CdBiSb(010) [P1, No. 1] by r2SCAN+rVV10 → surface energy 0.42 J m-2
Ca5Si2N6(132) [C2/m, No. 12] by r2SCAN → surface energy 1.15 J m-2
Mg5Al2(110) [Ibam, No. 72] by r2SCAN → vacuum work function 3.84 eV
Sc6GeTe5(10-1) [C2/m, No. 12] by r2SCAN+rVV10 → surface energy 0.63 J m-2
Sc2O3 [R-3c, No. 167] by HSE06 → ΔHf -3.70 eV atom⁻¹; vs experiment: Sc2O3 (Ia-3): formation enthalpy = -1909.9 kJ/mol (298 K)
Ba2InOsO6 [Fm-3m, No. 225] by r2SCAN → D_calc 8.03 g cm⁻³, E_hull (compound itself excluded from the hull) -49 meV atom⁻¹, cohesive energy of the solid 5.39 eV atom⁻¹
TbY2Ni(110) [Pnma, No. 62] by r2SCAN → vacuum work function 3.28 eV
BaMnTeO6 [P312, No. 149] by r2SCAN → D_calc 5.25 g cm⁻³, E_hull (compound itself excluded from the hull) -66 meV atom⁻¹, cohesive energy of the solid 4.76 eV atom⁻¹
Ti5Pd [P4/mmm, No. 123] by r2SCAN+rVV10 → site magnetic moment (max.) 1.06 μB, magnetisation μ0M 0.00 T, Fermi-level spin polarization magnitude 0.00 %, energetic preference for ferromagnetism over the lowest-lying alternative ordering -53 meV per magnetic atom
ZrTi5N6 [C2/m, No. 12] by r2SCAN → ΔHf -1.91 eV atom⁻¹
ZrMnFe [Amm2, No. 38] by PBEsol → surface energy weighted by Wulff facet area fractions 2.709 J m-2, flatness of the Wulff construction 1, degree of elongation of the equilibrium particle shape 1.03, sphericity of the equilibrium crystal shape 0.97, ΔEf (5 nm particle) 0.056 eV atom⁻¹
Ta2Be3 [Cmcm, No. 63] by RPBE (remark: +1.90 eV and +1.32 eV on other faces) → ΔE_H* − ΔE_CO* from RPBE 1.20 eV